Computed values

Compound  Space group  Case  Functional  Remark  Result
orthorhombic Ti₃Ru₄Ge₄  Immm, #71  using the Hf₃Ru₄Ge₄ cell parameters  DFT-r2SCAN  -  electronic density of states near the Fermi level (within about 0.4 eV) 0.768 states/eV per atom
trigonal GeIn₄STe₆  P3̄m1, #164  biaxial ε_∥ = -3%, (0001) plane  DFT-HSE06  -  electronic density of states near the Fermi level (within about 0.4 eV) 0.200 states/eV per atom
orthorhombic W₂MoReSe₈  Imm2, #44  biaxial ε_∥ = +1%, (010) plane  rev-vdW-DF2  -  electronic density of states near the Fermi level (within about 0.4 eV) 0.240 states/eV per atom; E_strain 2.289 meV atom⁻¹; half-trace of the in-plane stress tensor (compression negative) 1.757 GPa
monoclinic In₅Ga₃Sb₈  C2/m, #12  -  BEEF-vdW  -  electronic density of states near the Fermi level (within about 0.4 eV) 0.594 states/eV per atom
orthorhombic Fe₄O₅  Cmcm, #63  -  DFT-r2SCAN  not the ground state  electronic density of states near the Fermi level (within about 0.4 eV) 0.382 states/eV per atom; spin polarization near E_F -99.79 %; largest on-site spin moment 3.910 μ_B
HfTa2VO8  C222  at 6 GPa  DFT-PBEsol  -  electronic density of states near the Fermi level (within about 0.4 eV) 0.339 states/eV per atom; spin polarization near E_F 80.64 %; largest on-site spin moment 2.110 μ_B
monoclinic Zr₃HfSe₂Te₆  P2/m, #10  biaxial ε_∥ = +1.2%, (010) plane  r2SCAN+rVV10  -  electronic density of states near the Fermi level (within about 0.4 eV) 0.209 states/eV per atom; E_strain 1.468 meV atom⁻¹; half-trace of the in-plane stress tensor (compression negative) 0.692 GPa
hexagonal TiNb₂AlC₂  P6₃/mmc, #194  [11̄00]–[0001] shear strain: +3.38%  DFT (LDA)  -  electronic density of states near the Fermi level (within about 0.4 eV) 0.309 states/eV per atom